Na2Fe2OSe2 (I4/mmm) (spins parallel) was studied in DFT-LDA (remark: doubtful), where its mean atomic volume equals 15.4 Å³/atom.

Within GGA-PBEsol, RbLiHgTe2 (I-4m2) is found to have a ΔE_f of -0.76 eV atom⁻¹.

Within GGA-PBEsol, monoclinic K1 Na1 O4 Zn3 (No. 8) (biaxially strained by +2.25% in the (001) plane, cell otherwise fixed) is found to have a strain energy per atom of 6.989 meV per atom and a mean in-plane stress (negative in compression) of 3.799 GPa.

hexagonal Bi2 Mn6 Ni1 (No. 189) (biaxially strained by -3% in the (101̄0) plane, cell otherwise fixed) was studied in GGA-PBEsol, where its DOS near E_F (about ±0.2 eV) equals 0.660 states/eV per atom, its largest on-site spin moment equals 3.136 μB, its strain energy per atom equals 15.51 meV per atom and its mean in-plane stress (negative in compression) equals -5.524 GPa.

Within MS-PBEl, tetragonal Au1 Cu2 In8 Ni1 (No. 139) is found to have a mean atomic volume of 21.1 Å³/atom.

tetragonal Ni4 Pt5 Ti1 (No. 123) was studied in EAM (force field), where its minimum optical phonon frequency ω_min at the Γ point (imaginary modes negative) equals 37.79 cm^-1.

C24H22N2O4 (P-1) (at 1.5 GPa) was studied in non-SCC DFTB+LJ (tight binding) (remark: doubtful), where its direction-averaged hole mass m_h (harmonic mean) equals 5.179 m_e.

Sc6Ag2Ga3Sn (I4mm) was studied in MACE-MPA-0 (machine-learned potential) (remark: without LO-TO splitting), where its top zone-centre optical mode equals 219 cm^-1.

Within r²SCAN, tetragonal Cr1 Pt6 V1 (No. 123) (ε_biax = +1.5% in the (001) plane) is found to have a unit-cell edge length a of 5.584 Å, a c of 3.840 Å, a volumetric mass density of 17.66 g/cm3, an average distance from each atom to its closest neighbor of 2.744 Å, a shortest Cr–neighbor distance in the first coordination shell of 2.775 Å and a distance from chromium to the furthest atom in its first coordination sphere of 2.792 Å.

Within r²SCAN, triclinic Cu1 In1 Mg2 Se4 (No. 1) (Cm ordering, 54% unlike pairs) is found to have an energy per atom referenced to the Cm-ordered phase with 46% unlike pairs of 18.14 meV per atom.

tetragonal Mg1 N4 Zr3 (No. 139) was studied in r²SCAN, where its mean atomic volume equals 11.7 Å³/atom.

Within r2SCAN+D3(BJ), monoclinic C₆H₅NSe₃ (No. 11) (under 1 GPa) is found to have an effective mass of electrons of 1.35 m_e.